O-site vacancy in 3:1 In:Ga amorphous oxide (cation atomic ratio), EF at CBM, ½O2 as reference state, 180-atom structure no. 3; HSE06 (relaxed in HSE06) (remark: a learned potential made the glass; not checked against measurements); E_form,min + E_mig (long-range), charge +2 3.06 eV
H_i in a-In-Ga-Zn-O (In:Ga:Zn = 5:1:3), EF at CBM, ½H2 as reference state, 168-atom structure no. 1; HSE06 (relaxed in HSE06) (remark: a learned potential made the glass; the activation energy is too high, to judge by measurements); E_form,min + E_mig (long-range), charge +1 0.03 eV
V_O defect in amorphous InGaZnO4 with a low density of 5.24 g/cm³, EF at CBM, ½O2 as reference state, 168-atom structure no. 2; HSE06 (relaxed in HSE06) (remark: a learned potential made the glass; not checked against measurements); E_form,min + E_mig (long-range), charge +2 3.87 eV
interstitial H in amorphous In-Ga-Zn oxide (In:Ga:Zn = 10:1:1), 177-atom sample no. 7, Fermi level at the conduction band minimum, against ½H2; r²SCAN (remark: a learned potential made the glass; the activation energy is too high, to judge by measurements); E_form,min + E_mig (long-range), charge +1 -0.28 eV
interstitial H in amorphous In-Zn oxide (In:Zn = 1:3), 153-atom sample no. 6, Fermi level at the conduction band minimum, against ½H2; r²SCAN (remark: a learned potential made the glass; the activation energy is too high, to judge by measurements); E_form,min + E_mig (long-range), charge +1 -0.18 eV
an O vacancy in amorphous In-Zn oxide (In:Zn = 1:2), 156-atom sample no. 4, Fermi level at the conduction band minimum, against ½O2; HSE06 (relaxed in HSE06) (remark: a learned potential made the glass; not checked against measurements); E_form,min + E_mig (long-range), charge +2 2.54 eV
oxygen vacancy in amorphous In–Ga–Zn–O (In:Ga:Zn = 3:2:1), EF at CBM, ½O2 as reference state, 174-atom structure no. 6; r²SCAN (remark: a learned potential made the glass; not checked against measurements); E_form,min + E_mig (long-range), charge +2 3.03 eV
amorphous indium zinc oxide (In:Zn = 2:1 in atomic ratio) with interstitial hydrogen, EF at CBM, ½H2 as reference state, 168-atom structure no. 8; r²SCAN (remark: a learned potential made the glass; the activation energy is too high, to judge by measurements; corrected for the glass's own relaxation); E_form,min + E_mig (long-range), charge +1 -0.38 eV
H_i in a-In-Ga-Zn-O (In:Ga:Zn = 2:1:3), EF at CBM, ½H2 as reference state, 162-atom structure no. 4; HSE06 (relaxed in HSE06) (remark: a learned potential made the glass; the activation energy is too high, to judge by measurements); E_form,min + E_mig (long-range), charge +1 0.01 eV
amorphous gallium zinc oxide (Ga:Zn = 1:1 in atomic ratio) with interstitial hydrogen, EF at CBM, ½H2 as reference state, 162-atom structure no. 1; HSE06 (relaxed in HSE06) (remark: a learned potential made the glass; the activation energy is too high, to judge by measurements); E_form,min + E_mig (long-range), charge +1 0.91 eV
interstitial H in amorphous In-Ga-Zn oxide (In:Ga:Zn = 1:1:2), 162-atom sample no. 2, Fermi level at the conduction band minimum, against ½H2; HISS (remark: a learned potential made the glass; the activation energy is too high, to judge by measurements); E_form,min + E_mig (long-range), charge +1 0.81 eV
H_i in a-In-Ga-Zn-O (In:Ga:Zn = 2:3:1), EF at CBM, ½H2 as reference state, 174-atom structure no. 3; HSE06 (relaxed in HSE06) (remark: a learned potential made the glass; the activation energy is too high, to judge by measurements); E_form,min + E_mig (long-range), charge +1 0.59 eV
interstitial H in amorphous In2O3, 180-atom sample no. 2, Fermi level at the conduction band minimum, against ½H2; r²SCAN (remark: a learned potential made the glass; the activation energy is too high, to judge by measurements); E_form,min + E_mig (long-range), charge +1 -0.62 eV
amorphous indium tin oxide (In:Sn = 9:1 in atomic ratio) with interstitial hydrogen, EF at CBM, ½H2 as reference state, 153-atom structure no. 5; r²SCAN (remark: a learned potential made the glass; the activation energy is too high, to judge by measurements); E_form,min + E_mig (long-range), charge +1 -0.39 eV
O-site vacancy in the amorphous phase of Ga2O3, EF at CBM, ½O2 as reference state, 180-atom structure no. 8; HSE06 (relaxed in HSE06) (remark: a learned potential made the glass; not checked against measurements); E_form,min + E_mig (long-range), charge +2 5.64 eV
O-site vacancy in 5:1 In:Zn amorphous oxide (cation atomic ratio), EF at CBM, ½O2 as reference state, 174-atom structure no. 2; r²SCAN (remark: a learned potential made the glass; not checked against measurements); E_form,min + E_mig (long-range), charge +2 2.09 eV